Simulation summary

With r2SCAN, we obtain for the (0001) C<sub>2</sub>Sb<sub>2</sub>Ta<sub>3</sub> surface (R-3m, rhombohedral) a surface energy of 0.04 J/m².

With RPBE, we obtain for the (100) Al<sub>3</sub>Cu<sub>2</sub>PdRhZn surface (P4/nmm, tetragonal) an adsorption energy of H by RPBE of -0.16 eV.

Calculations on Mn<sub>4</sub>Se<sub>8</sub>Si (F-43m, cubic) with r2SCAN yield an energy of formation of -0.64 eV per atom.

With r2SCAN, we obtain for TiZn<sub>4</sub>Zr (F-43m, cubic) an energy of formation of -0.34 eV per atom.

With r2SCAN, we obtain for YRh4B4 (P42/nmc) a density of 8.64 g/cm³, an energy above competing phases of 19 meV/atom, a cohesive energy of 6.27 eV/atom and a states at Fermi level of 0.47 per eV per atom.

Calculations on AsKSeZr (R3m, rhombohedral) with r2SCAN yield a density of 4.49 g/cm³ and a cohesive energy of 4.31 eV/atom.

With PBE0, we obtain for O<sub>6</sub>PbSi<sub>2</sub> (P-31m, trigonal) a net moment of 0.00 μB per atom.

With r2SCAN, we obtain for Ag<sub>2</sub>Pt<sub>7</sub>U (C2/m, monoclinic) a largest atomic moment of 1.04 μB, a magnetisation of 0.00 T, a size of the spin polarisation at Fermi level of 0.00 % and a lead of parallel spins over the best other order of -6 meV per magnetic atom.

With r2SCAN, we obtain for Zr8Ge8Sb2AsTe5 (P4mm) a shear modulus of 67 GPa and a Young's modulus of 163 GPa.

With r2SCAN+rVV10, we obtain for Au<sub>7</sub>F<sub>48</sub>HgSb<sub>7</sub>Tc (P1, triclinic) a computed band gap of 1.06 eV.

With r2SCAN, we obtain for the (211) B2 GaIr surface a surface energy of 1.37 J/m².

With HSE06, we obtain for NaPrTe<sub>2</sub> (I4/mcm, tetragonal) (remark: 4f levels left out) a computed least direct gap of 0.67 eV and a computed band gap with spin-orbit coupling of 0.45 eV.

Calculations on F<sub>15</sub>LiTa<sub>2</sub>Zn<sub>2</sub> (P3c1, trigonal) with HSE06 yield a computed band gap of 7.39 eV.

Calculations on the (010) Ba<sub>4</sub>Cu<sub>5</sub>FeO<sub>14</sub>Y<sub>2</sub> surface (Cmmm, orthorhombic) with r2SCAN yield a surface energy of 0.83 J/m².

With HSEsol, we obtain for CuIn<sub>17</sub>S<sub>36</sub>Sb<sub>6</sub> (Pm, monoclinic) a volume of 22.7 Å³ per atom.

Calculations on the (110) Co<sub>3</sub>CuGa<sub>4</sub> surface (Im-3m, cubic) with the study of adsorption in HSE06 (starting from r2SCAN+rVV10's structures) yield an adsorption energy of H by HSE06 of 0.09 eV.

Calculations on Be<sub>3</sub>Se<sub>4</sub>Zn (P3m1, trigonal) with HSE06 with spin-orbit coupling where it matters, at 300 K yield a density-of-states mass of the holes in HSE06 of 0.80 mₑ.

With r2SCAN, we obtain for Cl<sub>2</sub>Ga<sub>4</sub>Mg<sub>2</sub>O<sub>2</sub>S<sub>5</sub> (P-3m1, trigonal) a density of 3.38 g/cm³, an energy above competing phases of 77 meV/atom and a cohesive energy of 3.95 eV/atom.

With r2SCAN, we obtain for HfSiTe (P4/nmm, tetragonal) a bulk modulus of 41 GPa.

Calculations on AlInLi<sub>2</sub>Se<sub>3</sub>Te (Pc, monoclinic) with r2SCAN+rVV10 yield a density of 4.16 g/cm³, an energy above competing phases of 25 meV/atom and a cohesive energy of 3.57 eV/atom.

With rev-vdW-DF2, we obtain for Br<sub>2</sub>F<sub>2</sub>Pt (C2/c, monoclinic) a density of 6.16 g/cm³ and an energy above competing phases of 32 meV/atom.

With r2SCAN, we obtain for ilmenite-type GeO<sub>3</sub>Zn (R-3, rhombohedral) a density of 6.26 g/cm³, an energy above competing phases of 16 meV/atom and a cohesive energy of 4.53 eV/atom.

Calculations on bonaccordite (BFeNi<sub>2</sub>O<sub>5</sub>) with r2SCAN+U yield a shear modulus of 83 GPa and a Young's modulus of 218 GPa.

With r2SCAN, we obtain for Hf<sub>2</sub>O<sub>7</sub>Pr<sub>2</sub> pyrochlore a volume of 14.0 Å³ per atom.

With r2SCAN, we obtain for the (100) surface of MgThO3 (Pnma) an ionization potential of 5.73 eV.

With r2SCAN, we obtain for AcI<sub>2</sub>O<sub>2</sub>Sm (Pmma, orthorhombic) a volume of 27.9 Å³ per atom.

With r2SCAN, we obtain for Ni5Pt6 (P1) (remark: 74% if the elements aren't told apart) a share of the equilibrium shape on its main form of face of 19 %.

Calculations on the (10-10) wurtzite MnO surface (P6<sub>3</sub>mc, hexagonal) (on: cation) with r2SCAN+U yield an adsorption energy of CO on a metal or metalloid ion of -0.51 eV, an adsorption energy of H2O on a metal or metalloid ion of -1.10 eV and an adsorption energy of CO on a metal or metalloid ion less that of H2O of 0.59 eV.

Calculations on the (122) As<sub>4</sub>CdMg surface (P222<sub>1</sub>, orthorhombic) with r2SCAN (remark: may be polar) yield a surface energy of 0.60 J/m².

Calculations on TiNi4Al3 (R-3m) with r2SCAN yield a bulk modulus of 178 GPa.

With the study of a defect (r2SCAN+rVV10, along one configuration coordinate), we obtain for Cd replacing In in In<sub>2</sub>S<sub>4</sub>Te (I4/m, tetragonal) a defect's Huang-Rhys factor of 26.5 and a room-temperature width of the acceptor's emission band of 0.43 eV.

With r2SCAN+U, we obtain for MgNiO<sub>6</sub>Y<sub>2</sub> (R-3, rhombohedral) a volume of 10.6 Å³ per atom.